Calculated properties

transition-state theory on HSE06-D3(BJ)//r²SCAN+rVV10 with a CCSD(T) cluster correction gives the etch step (*O)2SiF2 + HF(g) + HF(g) → (*O)SiF3 + *OH + HF(g) (HF breaking the Si-O back bond, with a second HF as the proton's relay) on amorphous SiO2 with 4.1 F per nm² (at the Si that starts bonded to F at 1.56, F at 1.58, O at 1.60 and O at 1.61 Å, whose 1.61 Å bond breaks, 1.45 nm² cell) (remark: r2SCAN+rVV10 missed its lab check on barriers; a lower adsorbed state, with the proton already passed, may exist; one patch of a glass that a learned potential made; one site of one small amorphous model; the surface is metastable, as it has a lower form) a log10 of the rate constant of crossing the barrier in s⁻¹ (from the adsorbed state, 25 °C) of -2.4, a log10 of the rate constant of crossing the barrier in s⁻¹ (from the adsorbed state, 250 °C) of 3.6 and a log10 of the rate constant of crossing the barrier in s⁻¹ (from the adsorbed state, 600 °C) of 6.7.
transition-state theory on HSE06-D3(BJ)//r²SCAN+rVV10 with a ωB97M-V cluster correction predicts that the etch step (*N)SiF3 + HF(g) + H2O(g) → *NH + H2O(g) + SiF4(g) (HF breaking the last Si-N back bond, with H2O as the proton's relay; once the site has reacted with 2 HF) on β-Si₃N₄(0001) slab capped with 6.0 OH/nm² and 6.0 NH/nm² (1.50 nm² surface cell) (remark: r2SCAN+rVV10 missed its lab check on barriers; the surface is metastable, as it has a lower form) has a log10 of the rate constant of crossing the barrier in s⁻¹ (from the adsorbed state, 25 °C) of -11.1, a log10 of the rate constant of crossing the barrier in s⁻¹ (from the adsorbed state, 250 °C) of -1.4 and a log10 of the rate constant of crossing the barrier in s⁻¹ (from the adsorbed state, 600 °C) of 3.7.
transition-state theory on HSE06-D3(BJ)//r²SCAN+rVV10 gives the reaction Ge (second layer) + Si (top layer) → Ge (top layer) + Si (second layer) (direct exchange between the top two layers; the two bonded atoms swap places directly, with no adatom or vacancy to help) on Cl/Si(001)-(2×1) with ε∥ = −1.5% (2.29 nm² surface cell) (remark: not checked against measurements) a log10 of the rate constant of crossing the barrier in s⁻¹ (400 °C) of -13.9, a log10 of the rate constant of crossing the barrier in s⁻¹ (600 °C) of -7.6, a log10 of the rate constant of crossing the barrier in s⁻¹ (800 °C) of -3.6 and a log10 of the rate constant of crossing the barrier in s⁻¹ (1000 °C) of -0.9.
transition-state theory on ωB97M-V//r²SCAN+rVV10 predicts that the reaction O-H* + GaEt3 → O-GaEt2* + C2H6 (first ligand exchange) on hydroxyl-terminated α-Al₂O₃(0001), 15.3 bridging OH per nm² (1.37 nm² surface cell) (remark: r2SCAN+rVV10 missed its lab check on barriers; a higher saddle may lie on the way; a lower path may exist) has a log10 of the rate constant of crossing the barrier in s⁻¹ (from the adsorbed state, 100 °C) of -4.4, a log10 of the rate constant of crossing the barrier in s⁻¹ (from the adsorbed state, 200 °C) of -0.6, a log10 of the rate constant of crossing the barrier in s⁻¹ (from the adsorbed state, 300 °C) of 1.8 and a log10 of the rate constant of crossing the barrier in s⁻¹ (from the adsorbed state, 400 °C) of 3.6.
transition-state theory on rev-vdW-DF2//r²SCAN+rVV10 gives the reaction CH2* → CH* + H* (decomposition of an adsorbed fragment; the group's H moves to a surface Si atom that is bonded to its site) bridging neighbouring atoms of two dimers in one row (Si and Si) on otherwise clean Si(001)-2×1 (2.36 nm² cell) (remark: r2SCAN+rVV10 missed its lab check on barriers; a state with two lone dangling bonds may have a lower, spin-polarized form) a log10 of the rate constant of crossing the barrier in s⁻¹ (400 °C) of 1.1, a log10 of the rate constant of crossing the barrier in s⁻¹ (600 °C) of 3.9, a log10 of the rate constant of crossing the barrier in s⁻¹ (800 °C) of 5.7 and a log10 of the rate constant of crossing the barrier in s⁻¹ (1000 °C) of 6.9.
transition-state theory on r²SCAN+rVV10 predicts that the ligand transfer F* + Hacac → acac* + HF, which hands acac to a top Y atom (originally bonded to 8 F) on YF₃ (010) (1.66 nm² surface cell) (remark: this method missed its lab check on barriers; the products lie above the transition state) has a log10 of the rate constant of crossing the barrier in s⁻¹ (from the adsorbed state, 150 °C) of 5.8, a log10 of the rate constant of crossing the barrier in s⁻¹ (from the adsorbed state, 250 °C) of 7.0 and a log10 of the rate constant of crossing the barrier in s⁻¹ (from the adsorbed state, 350 °C) of 7.8.
transition-state theory on RPBE//r²SCAN+rVV10 predicts that the reaction N (adatom) + Ge (top layer) → N (top layer) + Ge (adatom) (an adatom's exchange into the top layer) on clean Ge(001) 2×1 (2.56 nm² surface cell) (remark: not checked against measurements; its electronic state is in doubt) has a log10 of the rate constant of crossing the barrier in s⁻¹ (from an intermediate, 300 °C) of 10.7, a log10 of the rate constant of crossing the barrier in s⁻¹ (from an intermediate, 400 °C) of 11.0 and a log10 of the rate constant of crossing the barrier in s⁻¹ (from an intermediate, 500 °C) of 11.2.
transition-state theory on HSE06-D3(BJ)//r²SCAN+rVV10 gives the reaction N-AlMe(OiPr)* + NH3 → N-Al(NH2)(OiPr)* + CH4 (co-reactant's ligand exchange; following N-H* + AlMe2(OiPr) → N-AlMe(OiPr)* + CH4; the grafted Al is bonded to one N and one NH2 of the surface) on AlN(101̄0) fully covered by NH₂ on the top Al sites and H on the top N sites, one per site (0.93 nm² surface cell) (remark: r2SCAN+rVV10 missed its lab check on barriers; a lower path may exist) a log10 of the rate constant of crossing the barrier in s⁻¹ (from the adsorbed state, 300 °C) of -5.5 and a log10 of the rate constant of crossing the barrier in s⁻¹ (from the adsorbed state, 400 °C) of -2.7.
transition-state theory on r²SCAN+rVV10 predicts that the reaction PH2* → PH* + H* (decomposition of an adsorbed fragment; the group's H moves to a surface Si atom that is two bonds from its site, and its P atom bonds to a surface Si atom that is bonded to its site) at the two atoms of one dimer (Si-PH2 and Si-H) on otherwise clean silicon(001)-2×1 with one phosphorus atom in the nearest like top site not bonded to the site (2.36 nm² surface cell) (remark: this method missed its lab check on barriers; a bare dimer is flat rather than buckled in some state; a structure isn't fully relaxed; its electronic state is in doubt) has a log10 of the rate constant of crossing the barrier in s⁻¹ (400 °C) of 6.6, a log10 of the rate constant of crossing the barrier in s⁻¹ (600 °C) of 8.0, a log10 of the rate constant of crossing the barrier in s⁻¹ (800 °C) of 8.8 and a log10 of the rate constant of crossing the barrier in s⁻¹ (1000 °C) of 9.4.
transition-state theory on rev-vdW-DF2//r²SCAN+rVV10 predicts that the reaction Ge2H6(g) + H* → GeH3* + GeH4(g) (exchange with a surface group; the molecule's Ge atom gives one of its own H atoms to the leaving group, and takes the surface's) at a surface Si atom on H-covered Si(001)-2×1, with one C atom just under the site (2.36 nm² cell) (remark: not checked against measurements) has a log10 of the rate constant of crossing the barrier in s⁻¹ (from the adsorbed state, 800 °C) of 7.3.
transition-state theory on rev-vdW-DF2//r²SCAN+rVV10 predicts that the reaction N2H4 → NHNH2* + H* (dissociative adsorption) on adsorbate-free W(110) (1.13 nm² surface cell) (remark: r2SCAN+rVV10 missed its lab check on barriers) has a log10 of the rate constant of crossing the barrier in s⁻¹ (from the adsorbed state, 100 °C) of 6.8, a log10 of the rate constant of crossing the barrier in s⁻¹ (from the adsorbed state, 200 °C) of 8.1, a log10 of the rate constant of crossing the barrier in s⁻¹ (from the adsorbed state, 300 °C) of 8.9 and a log10 of the rate constant of crossing the barrier in s⁻¹ (from the adsorbed state, 400 °C) of 9.5.
transition-state theory on HSE06-D3(BJ)//r²SCAN+rVV10 gives the reaction O-H* + Hf(OtBu)4 → O-Hf(OtBu)3* + tBuOH (first ligand exchange) on hydroxylated monoclinic HfO2(-111), with 2.3 terminal OH and 2.3 bridging OH per nm² (1.31 nm² cell) (remark: r2SCAN+rVV10 missed its lab check on barriers; a higher saddle may lie on the way; crowded by its periodic images; the products lie above the transition state) a log10 of the rate constant of crossing the barrier in s⁻¹ (from the adsorbed state, 100 °C) of -0.7, a log10 of the rate constant of crossing the barrier in s⁻¹ (from the adsorbed state, 200 °C) of 2.2, a log10 of the rate constant of crossing the barrier in s⁻¹ (from the adsorbed state, 300 °C) of 4.1 and a log10 of the rate constant of crossing the barrier in s⁻¹ (from the adsorbed state, 400 °C) of 5.4.
transition-state theory on HSE06-D3(BJ)//r²SCAN+rVV10 predicts that the reaction H* + H* → H2(g) (recombinative desorption) at neighbouring atoms of two dimers in one row (Si-H and Si-H) on H-covered Si(001)-2×1, with one Ga atom in the nearest like top site that isn't bonded to the site (no H on Ga, 2.36 nm² cell) (remark: r2SCAN+rVV10 missed its lab check on barriers) has a log10 of the rate constant of crossing the barrier in s⁻¹ (400 °C) of -2.7, a log10 of the rate constant of crossing the barrier in s⁻¹ (600 °C) of 1.2, a log10 of the rate constant of crossing the barrier in s⁻¹ (800 °C) of 3.6 and a log10 of the rate constant of crossing the barrier in s⁻¹ (1000 °C) of 5.3.